First-principles data

Calculations on SnS2 (tin(IV) sulfide) (I-42d) with r²SCAN+rVV10 yield a compression modulus of 19 GPa. Experimentally, SnS2 (berndtite, P-3m1) has a bulk modulus of 29 GPa (single crystal, linear P-V fit to 5 GPa, static compression).

Calculations on NaBa2TcH6 (Fm-3m) with DFT-r2SCAN yield a compression modulus of 53 GPa.

Calculations on Nb3S4 (P-3m1) with r²SCAN+rVV10 yield a compression modulus of 78 GPa.

Calculations on Sc8PTe4Se3 (R-3m) with DFT-r2SCAN yield a compression modulus of 77 GPa.

With r²SCAN+rVV10, we obtain for InAl3Sb4 (P-43m) a compression modulus of 54 GPa.

With r²SCAN+rVV10, we obtain for Mg4CdSe5 (P3m1) a compression modulus of 51 GPa.

Calculations on Ba3Er2O5Cl2 (I4/mmm) with DFT-r2SCAN yield a compression modulus of 74 GPa.

With DFT-r2SCAN, we obtain for Sc6Sb2Te3Se (C2/m) a compression modulus of 69 GPa.